{"compound": "Cu", "space_group": "Fm-3m", "system": "cleavage through a sheet of S on Cu sites in the (111) plane, 9.04 S per nm² or 1 per 2 primitive cells of the plane, neutral cell, cut between atomic planes 2.06 Å apart", "method": "RPBE on rescaled r²SCAN geometries", "remark": "the same calculation in r2SCAN missed its lab check", "change in relaxed work of separation per S atom (bulk-to-surface segregation energy, negative if embrittling) [eV]": -1.11, "relative change in relaxed W_sep vs. the pure crystal [%]": -68.6}